Calculated properties

| crystal | space group | method | remark | result |
|---|---|---|---|---|
| 3R-WS2 | R3m | r²SCAN with spin–orbit coupling | The undoped crystal's own electrons and holes change the coefficient by 10 μV/K or more up to 10¹⁸ per cm³ at 900 K, and the second set's often at heavier doping and lower temperature too. Those values hang on the gap, and on giving electrons and holes the same relaxation time. r2SCAN usually makes a gap too narrow. HSE06 gives these bands a gap of 1.45 eV | intrinsic Seebeck coefficient at 600 K -106 μV/K; intrinsic Seebeck coefficient at 900 K -85 μV/K |
| DyPdIn | P-62m, #189 | r2SCAN meta-GGA | - | energy of the highest-frequency phonon mode 23 meV |